Simulation summary

With DFT-PBEsol, we obtain for the (010) surface of La3In2 in Immm (3.7 Å film) an electronic DOS in a window of about ±0.2 eV centered on the Fermi energy of 2.098 states/eV per atom.
With DFT-r2SCAN, we obtain for Ta$_{2}$WTiC$_{4}$ in I$\bar{4}$m2 a mean atomic volume of 11 A^3/atom.
Calculations on a neutral C interstitial in NiHfP2 in P4/nmm (32-atom cell) with DFT-HSE06 (remark: doubtful: the average over energy may be far from the value at the Fermi level itself, and can even change the other way) yield an electronic DOS in a window of about ±0.4 eV centered on the Fermi energy of 0.217 states/eV per atom.
With DFT-r2SCAN, we obtain for Ta2W4CN5 in P3m1 an E$_{form}$ of -0.6 eV per atom.
With BLYP, we obtain for TaTi2Ni3Al18 in C2 a calculated VBM–CBM gap of 0.0 eV.
With WC, we obtain for Zr$_{8}$N$_{3}$O$_{2}$ in C2/m an electronic DOS in a window of about ±0.4 eV centered on the Fermi energy of 0.532 states/eV per atom.
With DFT-HSE06, we obtain for a neutral P-on-Co antisite defect in LiCoPO$_{4}$ (lithium cobalt(II) phosphate) in C2/c (42-atom simulation cell) a calculated energy gap between occupied and unoccupied states of 0.480 eV, a net μ$_{spin}$ per cell of 14 μB and a largest local spin magnetic moment μ$_{spin}$ of 2.699 μB.
With r²SCAN+SOC, we obtain for a neutral N vacancy defect in TaMo$_{2}$N$_{3}$ in P$\bar{3}$1m (36-atom simulation cell) (remark: doubtful: the average over energy may be far from the value at the Fermi level itself, and can even change the other way) an electronic DOS in a window of about ±0.4 eV centered on the Fermi energy of 0.393 states/eV per atom.
With DFT-HSE06, we obtain for Ge replacing Zn in wurtzite zinc monoselenide in P6$_{3}$mc (1 in every 18 substituted) an energy of substitution of 2.4 eV.
Calculations on Ta$_{7}$NbC$_{4}$ in Pm with DFT-r2SCAN yield a crystal density of 14.10 g/cm3, a mean nearest-neighbour (NN) spacing of 2.172 Å, a lattice constant a of 4.939 Å, a unit-cell parameter b of 3.074 Å, a unit cell dimension c of 10.92 Å and a β angle of the conventional unit cell of 90.04 deg.
With DFT-r2SCAN, we obtain for Cl replacing Br in hexagonal lanthanum tribromide (1 in every 18 substituted) an energy of substitution of -0.4 eV.
With DFT-r2SCAN, we obtain for a (110) film of Mg2YAg (about 7 Å thick) an electron work function of 3.6 eV.
Calculations on Si replacing In in InGa$_{2}$Al$_{3}$As$_{6}$ in Pmm2 (1 in every 4 substituted) with DFT-r2SCAN yield a calculated maximum gap around the Fermi energy of 1.365 eV and a calculated energy gap between occupied and unoccupied states of 0.000 eV.
Calculations on a neutral Ti vacancy (4-fold site) in Ti4GaC2 in Cmcm (42-atom cell) with DFT-HSE06 yield an electronic DOS in a window of about ±0.4 eV centered on the Fermi energy of 0.363 states/eV per atom.
Calculations on Fe$_{3}$Al$_{4}$ in I4/mmm with HISS yield a calculated VBM–CBM gap of 0.0 eV.
Calculations on neutral O in an interstitial position in LaZn$_{5}$Ga$_{7}$ in C2 (26-atom cell, chemical potentials of the pure elements) with DFT-HSE06 (remark: doubtful: it includes the strain energy of another functional's geometry) yield an E$_{f}$ of -1.7 eV.
Calculations on Ba2Cu2O3 in C2/m with DFT-r2SCAN yield an E$_{form}$ of -1.8 eV per atom.
Calculations on the (001) surface plane of W$_{3}$Cr$_{2}$ in P4/mmm (7.6 Å thick film) with DFT-HSE06 yield an electron work function of 4.4 eV.
Calculations on Ba$_{2}$Ir$_{3}$O$_{9}$ in I23 with PBEsol+U yield an electronic DOS in a window of about ±0.4 eV centered on the Fermi energy of 0.549 states/eV per atom.
With DD-RSH-CAM, we obtain for a neutral Os-on-Li antisite defect (6-fold site) in Li$_{4}$OsH$_{6}$ in R$\bar{3}$c (44-atom simulation cell) (remark: doubtful) a calculated maximum gap around the Fermi energy of 2.262 eV.
With N12, we obtain for In substituting for Sb in Hf5ZnSb3 in P63/mcm (8.33% In) an electronic DOS in a window of about ±0.4 eV centered on the Fermi energy of 0.493 states/eV per atom.
With DFT (LDA), we obtain for a neutral Ti vacancy defect in MgLu$_{2}$TiO$_{6}$ in P2$_{1}$/c (40-atom cell, chemical potentials of the pure elements) (remark: doubtful: it includes the strain energy of another functional's geometry) an E$_{f}$ of 16.1 eV.
Calculations on TaMn$_{2}$Ge in Fm$\bar{3}$m with DFT-HSE06 yield a net magnetic moment μ of 1.4 μ_B/atom.
Calculations on the (100) surface of Mg2HfO4 in C2/m (5.3 Å film) with HISS+SOC yield an EA of 1.4 eV.